First-principles data

isolated neutral Ca–Rb atom pair, collision: head-on, energy: CM frame, electronic state: lowest found / scalar-relativistic LDA (remark: not checked against measurements) / classical turning point at 1 eV: 2.723 angstrom / classical turning point at 3 eV: 2.202 angstrom / classical turning point at 10 eV: 1.771 angstrom / classical turning point at 30 eV: 1.433 angstrom / classical turning point at 100 eV: 1.086 angstrom / classical turning point at 300 eV: 0.811 angstrom